RPA, on RPBE's structures predicts that a (0001) slab of Ba<sub>3</sub>Ir<sub>2</sub>O<sub>9</sub> in R-3m, #166 (sites: 1) has an adsorption energy of CH<sub>3</sub> in the random phase approximation of 0.02 eV.
RPA, on RPBE's structures gives a (001) slab of UCoGa<sub>5</sub> in P4/mmm, #123 (sites: 1) an adsorption energy of CH<sub>3</sub> in the random phase approximation of 0.33 eV.